Simulation summary

Crystal & Space group & System & Theory & Remark & Result \\
\hline
cubic Ru1 Ti1 & Pm-3m & vacancy-mediated migration of potassium, at a Ti lattice site with a paired Ti vacancy, rich limits bounded by the pure elements or by spontaneously forming vacancies, no competing compounds included & optB86b-vdW on r2SCAN geometries & the same calculation in r2SCAN missed its lab check; may not be converged with the cell's size; an upper bound; diffusion in real samples may be far faster & Ru-rich activation energy for diffusion via equilibrium vacancies 4.53 eV; Ti-rich activation energy for diffusion via equilibrium vacancies 6.06 eV \\
TaN & P-6m2 & Os migration by the vacancy mechanism, on N's site, paired with a vacancy of N, rich limits set by the pure elements or spontaneous vacancies, ignoring other compounds & DFT (r2SCAN) & this method missed its lab check; may not be converged with the cell's size; diffusion in real samples may be far faster & Ta-rich activation energy for diffusion via equilibrium vacancies 4.09 eV; N-rich activation energy for diffusion via equilibrium vacancies 6.75 eV \\
orthorhombic rhodium monosilicide & Pnma & vacancy-mediated migration of zirconium, substitutional on the Rh site, paired with a Rh vacancy, b < a < c setting, chemical potentials limited by the elemental phases or spontaneous vacancy formation, competing compounds neglected & optB86b-vdW on r2SCAN geometries & the same calculation in r2SCAN missed its lab check; may not be converged with the cell's size; an upper bound; diffusion in real samples may be far faster & Rh-rich activation energy for diffusion via equilibrium vacancies 4.91 eV; Si-rich activation energy for diffusion via equilibrium vacancies 3.34 eV \\
cubic aluminium & Fm-3m & vacancy-mediated migration of copper, replacing aluminum, with an aluminum-site vacancy as its partner & RPBE on r2SCAN geometries & the same calculation in r2SCAN missed its lab check on differences between solutes & diffusion activation energy at the equilibrium vacancy concentration 1.09 eV; extrinsic diffusion activation energy (fixed vacancy concentration) 0.54 eV \\
orthorhombic iridium monosilicide & Pnma & vacancy-mediated migration of molybdenum, substitutional on the Ir site, paired with an Ir vacancy, b < a < c setting, chemical potentials limited by the elemental phases or spontaneous vacancy formation, competing compounds neglected & DFT (r2SCAN) & this method missed its lab check; an upper bound; diffusion in real samples may be far faster & Ir-rich activation energy for diffusion via equilibrium vacancies 4.52 eV; Si-rich activation energy for diffusion via equilibrium vacancies 3.06 eV \\
RhAl & Pm-3m & Mg migration by the vacancy mechanism, on Al's site, paired with a vacancy of Al, rich limits set by the pure elements or spontaneous vacancies, ignoring other compounds & PBEsol on r2SCAN geometries & the same calculation in r2SCAN missed its lab check; diffusion in real samples may be far faster & Rh-rich activation energy for diffusion via equilibrium vacancies 2.26 eV; Al-rich activation energy for diffusion via equilibrium vacancies 4.19 eV \\
cubic platinum dialuminide & Fm-3m & vacancy-mediated migration of indium, at an Al lattice site with a paired Al vacancy, rich limits bounded by the pure elements or by spontaneously forming vacancies, no competing compounds included & optB86b-vdW on r2SCAN geometries & the same calculation in r2SCAN missed its lab check; diffusion in real samples may be far faster & Pt-rich activation energy for diffusion via equilibrium vacancies 1.73 eV; Al-rich activation energy for diffusion via equilibrium vacancies 3.06 eV \\
cubic Al1 Sc1 & Pm-3m & vacancy-mediated migration of indium, at an Al lattice site with a paired Al vacancy, rich limits bounded by the pure elements or by spontaneously forming vacancies, no competing compounds included & RPBE on r2SCAN geometries & the same calculation in r2SCAN missed its lab check; an upper bound; diffusion in real samples may be far faster & Sc-rich activation energy for diffusion via equilibrium vacancies 2.72 eV; Al-rich activation energy for diffusion via equilibrium vacancies 3.58 eV \\